{"formula": "α-Al2O3", "sg": "R-3c", "case": "F on O's site, charge +1, no free-carrier scattering, 1e20 defects/cm³", "xc": "PBEsol (partly with r2SCAN force constants) + T-matrix and Boltzmann transport", "remark": "the same calculation in r2SCAN missed its lab check on dopants that give free carriers; the defect's scattering is probably a little low", "κL (⊥ c, 300 K) [W/m-K]": 33.9, "lattice contribution to the thermal conductivity in the c direction at 300 K [W/m-K]": 34.7}
{"formula": "beta-silicon carbide", "case": "Si-site Ba, charge +2, 4 unpaired electrons, no free-carrier scattering", "xc": "PBEsol (partly with r2SCAN force constants) + T-matrix and Boltzmann transport", "remark": "the same calculation in r2SCAN missed its lab check on dopants that give free carriers; the defect's scattering is probably a little low; leaves out scattering by the defect's spin or reorientation; may not be converged in the phonon mesh", "κL at 300 K with 1 × 10¹⁷ defects/cm³ [W/m-K]": 479, "κ_lat(300 K) at a defect concentration of 1×10¹⁸ cm⁻³ [W/m-K]": 458, "300 K lattice thermal conductivity at a defect density of 1E19 cm-3 [W/m-K]": 357, "phononic thermal conductivity at 300 K with 1 × 10²⁰ defects per cubic centimeter [W/m-K]": 153}